We ran r²SCAN on a threefold-coordinated As with a dangling bond (bonded to one Al, one Ga and one In) near the interface of Al2O3 on As-terminated (001) In0.5Ga0.5As (1.0 Å into the In0.5Ga0.5As from interface 2, the lower As-terminated (001) face of In0.5Ga0.5As against Al2O3, total charge 0, reaction: As-H + HCl → As-Cl + H2) (remark: one path at one site in one model; an end point may not be fully relaxed; the path dips below its end; not checked against measurements) and found that its energy of the final state relative to the initial state is -0.68 eV.
When Bi on Si's site next to Se on Si's site in diamond cubic Si (Fd-3m) (net spin 0 μB at charge +1 and 1 μB at charge 0) is calculated with DD-r²SCAN (remark: it has rearranged away from the named sites; from an extrapolated curve; such barriers missed their lab check, and real ones can be far lower), the classical electron capture barrier at charge +1 from the configuration coordinate diagram is 0.16 eV.
We ran DD-r²SCAN on Si on Sn's site in rutile SnO2 (P42/mnm) (net spin 1 μB at charge +1 and 0 μB at charge 0) (remark: such values missed their lab check) and found that its PL FWHM (0 K, electron capture, initial charge +1) is 0.52 eV.
When Al_4/SiO2(101) (α-cristobalite, 2.4 OSiMe3 nm⁻², 2.4 OH nm⁻²) (non-reacted adsorption configuration) is calculated with r²SCAN+rVV10 (remark: this method missed its lab check; may include a change of the surface itself; an atom lies within the surface; rests on an intact structure that is metastable against reacting with the surface; the flat form isn't level), the E(heaped or upright) − E(flat-lying) is -0.62 eV.
When the gas-phase protolysis SiH(N(CH3)2)3 + HBr → SiHBr(N(CH3)2)2 + HN(CH3)2 is calculated with transition-state theory with Eckart tunneling on ωB97M-V//ωB97X-D3(BJ) (remark: this method missed its lab check on rates; overstated, as the saddle lies below the reactants), the log10 of the high-pressure-limit rate constant (cm³ molecule⁻¹ s⁻¹) at 100 °C is -11.9, the log10 of the high-pressure-limit rate constant (cm³ molecule⁻¹ s⁻¹) at 200 °C is -12.4, the log10 of the high-pressure-limit rate constant (cm³ molecule⁻¹ s⁻¹) at 300 °C is -12.7 and the log10 of the high-pressure-limit rate constant (cm³ molecule⁻¹ s⁻¹) at 400 °C is -12.8.
When the C-P pair (C_N–P_Si) in disilicon dinitride oxide (#36) (charge -1, spin 1/2, about C1 symmetry, nucleus: P with 1 C at 1.71 Å, 1 O at 1.74 Å and 2 N at 1.74 to 1.86 Å, part of the defect and with the most spin) is calculated with r²SCAN on HSE06 geometries (remark: this charge is never the stable one; the isotropic part lacks core polarization), the A_iso(³¹P) is 3151 MHz and the anisotropic part of the ³¹P hyperfine tensor, (A∥ − a_iso)/2 is 129 MHz.
We ran HSE06 on interstitial H near the Ge(001)/Al2O3 interface (0.7 Å into the amorphous Al2O3 from interface 1, the upper (001) face of Ge against Al2O3, bonded to 1 O at charge +1, bonded to 1 O at charge -1) (remark: one site in one model; includes a wider rearrangement of the stack; the H stays a proton, with its electrons on the stack's own atoms; its depth differs with its charge; this method missed its lab check) and found that its E(+1/-1) − E_V, with E_V of Ge is 0.40 eV, its trap level depth E_c − E_t for the +1/-1 transition, relative to E_c of germanium is 0.27 eV, its (+1/-1) charge transition level above the VBM of amorphous Al2O3 is 2.68 eV and its CTL (+1/-1) depth below the a-Al2O3 CBM is 2.76 eV.
When the etch step (*Ge)SiBr3 + HBr(g) → *GeH + SiBr4(g) (HBr breaking the last Si-Ge back bond) on H-covered Ge(111) with one adatom bound to each topmost Ge (cell area 1.25 nm²) is calculated with HSE06-D3(BJ)//r²SCAN+rVV10 (remark: its k-points omit Γ, so the gap may be too wide), the theoretical pre-reaction bandgap of the thin slab with surface states is 1.82 eV, the E_HOMO − E_vac of the slab before reaction is -5.17 eV, the LUMO level of the slab before the etch step (E_vac = 0) is -3.35 eV, the theoretical E_g (thin slab with surface states, after the step, any gaseous product desorbed) is 1.82 eV, the highest occupied energy level of the slab relative to vacuum after the reaction step and removal of any gaseous product is -4.87 eV and the lowest unoccupied orbital energy ε_LUMO of the slab relative to E_vac (post-step, any volatile product removed) is -3.06 eV.